[HSE06 + SOC] cubic Cu3N: undoped Seebeck coefficient α at 600 K (scattering rate ∝ DOS) = -330 uV/K, undoped Seebeck coefficient α at 900 K (scattering rate ∝ DOS) = -374 uV/K